DFT results

When an Im-3m Nb(110)/I41/amd HfSiO4(110) junction is calculated with r2SCAN+rVV10, the shortest distance across is 2.29 Å and the interface dipole is 0.518 eV.
We ran r2SCAN+rVV10 on a R-3m YOF(0001)/R-3m Ba3V2O8(0001) junction and found that its work of separation is 0.276 J/m², its shortest distance across is 2.83 Å and its interface dipole is 0.376 eV.
We ran r²SCAN on the RuAl/AlGaAs2(110) interface and found that its interface energy is 1.05 J/m².
We ran r2SCAN+rVV10 on P6/mmm CoSn(10-10) on I-42d AgGaSe2(110), fit 2 (remark: this method failed a lab check: work of separation) and found that its work of separation is 1.53 J/m².
We ran HSE06 with spin–orbit coupling on In0.375Ga0.625As/In0.375Al0.625As on In0.375Ga0.625As(001) and found that its electron barrier from the first layer into the second is 0.664 eV, its hole barrier from the first layer into the second is 0.324 eV, its computed first layer's gap is 0.743 eV and its computed second layer's gap is 1.73 eV.
We ran r2SCAN+rVV10 with HSE06 band edges on the phosphorene/ZrS2 vdW heterojunction (remark: unreliable, as it has next to no gap) and found that its electron barrier from the lower sheet into the upper is 1.07 eV.
We ran r²SCAN on amorphous SiO2/HfO2 with an oxide layer of 75% Zr and 25% Ge (remark: a learned potential made the glass) and found that its threshold shift is -0.097 V, its added thickness is 2.65 Å and its energy per cation from its crystalline oxide is 0.347 eV.
We ran r2SCAN+rVV10 with HSE06 band edges on C2/m Sc2Si2O7(110) with a F-43m GaP(110) overlayer and found that its valence offset (film less substrate) is 3.73 eV and its conduction offset (film less substrate) is -0.440 eV.
We ran r2SCAN+rVV10 on a P21/m ZrSe3(001)/I-42d ZnGeP2(110) junction and found that its work of separation is 0.337 J/m², its shortest distance across is 3.09 Å and its interface dipole is -0.496 eV.
We ran r2SCAN+rVV10 on Fm-3m Pt(111) on Cm ScAl3N4(010) [wurtzite (11-20)] and found that its shortest distance across is 2.02 Å and its interface dipole is 1.80 eV.
We ran r2SCAN+rVV10 on a Pm-3m TmTl(100)/Fd-3m CoAl2O4(100) junction (remark: this method failed a lab check: work of separation) and found that its work of separation is 4.33 J/m².
When an AlxGa1−xSb (x = 0.4375)/InxAl1−xAs (x = 0.875) heterostructure on Al0.4375Ga0.5625Sb(001) is calculated with HSE06 with spin–orbit coupling, the electron barrier from the first layer into the second is -1.10 eV, the hole barrier from the first layer into the second is 0.385 eV, the computed first layer's gap is 1.13 eV and the computed second layer's gap is 0.407 eV.
When a Cmcm AgCuS(100)/Pc Ag2ZnSiS4(010) junction is calculated with r2SCAN+rVV10, the work of separation is 0.627 J/m², the shortest distance across is 2.26 Å and the interface dipole is 0.0225 eV.
We ran r2SCAN+rVV10 with HSE06 band edges on Pm-3m HoMg(100) deposited on P-43n Ag3PO4(100) (remark: this method failed a lab check: a barrier's change between two metals on one substrate; 4f levels left out) and found that its electron barrier is -0.0384 eV and its hole barrier is 1.81 eV.
When a Pm-3m YB6(110)/P6422 TaSi2(0001) junction, coincidence cell 3 is calculated with r2SCAN+rVV10, the work of separation is 3.04 J/m², the shortest distance across is 1.98 Å and the contact potential is 1.35 eV.
We ran r2SCAN+rVV10 on Ni(001) on ZnTiO3(10−14) (ilmenite structure) and found that its spacing is 1.35 Å.
When Fd-3m Si(100) with an I4/mmm Ca4P2O(001) overlayer, coincidence cell 3 is calculated with r2SCAN+rVV10 with HSE06 band edges, the valence offset (film less substrate) is -0.622 eV and the conduction offset (film less substrate) is 0.298 eV.
When I-42d CuInS2(110) with a Cc Ga2Se3(010) overlayer is calculated with r2SCAN+rVV10 with HSE06 band edges, the valence offset (film less substrate) is -0.437 eV and the conduction offset (film less substrate) is 0.431 eV.
When a R-3m RbLuO2(0001)/F-43m GaAs(100) junction is calculated with r2SCAN+rVV10, the work of separation is 0.325 J/m², the shortest distance across is 3.63 Å and the interface dipole is -2.46 eV.
When Ca2 O4 Sn1 in Pbam is calculated with r²SCAN, the formation energy is -2.7 eV/atom.
When a Fm-3m Pt(110)/Fm-3m PoO2(110) junction is calculated with r2SCAN+rVV10, the shortest distance across is 2.13 Å and the interface dipole is 1.65 eV.
We ran HSE06 with spin–orbit coupling on an In0.625Al0.0625Ga0.3125Sb/AlSb heterostructure on AlSb(001) and found that its electron barrier from the first layer into the second is 0.645 eV, its hole barrier from the first layer into the second is 0.587 eV, its computed first layer's gap is 0.311 eV and its computed second layer's gap is 1.54 eV.
When Hf3 O8 Sn1 in P-1 is calculated with r²SCAN, the shear modulus is 84 GPa and the Young's modulus is 221 GPa.
When a R-3m Ti5Al2C3(0001)/R-3m Sb2Te3(0001) junction is calculated with r2SCAN+rVV10 (remark: this method failed a lab check: work of separation), the work of separation is 2.03 J/m².
We ran r2SCAN with HSE06 band edges on Fe3Hf on amorphous HfO2 (remark: a learned potential made the glass; doubtful) and found that its hole barrier is 4.18 eV.
We ran r2SCAN with HSE06 band edges on Y on BeTe(001) (remark: this method failed a lab check: a barrier's change between two contacts on one III–V crystal; this method failed a lab check: a barrier's change between two nitrides or other such compounds on Si or Ge) and found that its electron barrier is 0.909 eV and its hole barrier is 1.50 eV.
We ran r2SCAN+rVV10 with HSE06 band edges on P6/mmm LaCu2(0001) deposited on Fm-3m Li2O(111) (remark: this method failed a lab check: a barrier's change between two metals on one substrate) and found that its electron barrier is 3.84 eV and its hole barrier is 2.83 eV.
When a Pnma TiSi(001)/P63mc CdS(11-20) junction is calculated with r2SCAN+rVV10, the shortest distance across is 2.27 Å and the interface dipole is -0.401 eV.
We ran r2SCAN+rVV10 on a R-3c LaAlO3(01-12)/I4/mmm Na2HgO2(001) junction and found that its shortest distance across is 2.11 Å.
When P63mc ZnO(10-10) with a Pmc21 AlGaN2(010) [wurtzite (10-10)] overlayer is calculated with r2SCAN+rVV10 with HSE06 band edges, the valence offset (film less substrate) is 0.304 eV and the conduction offset (film less substrate) is 2.17 eV.
We ran r2SCAN+rVV10 on an I41/amd ScPO4(100)/P63/mmc MoSe2(0001) junction and found that its work of separation is 0.338 J/m², its shortest distance across is 3.09 Å and its interface dipole is 0.125 eV.
We ran r2SCAN+rVV10 on a Pm-3n Nb3Sn(110)/P-62m NaO(10-10) junction (remark: this method failed a lab check: work of separation) and found that its work of separation is 4.59 J/m².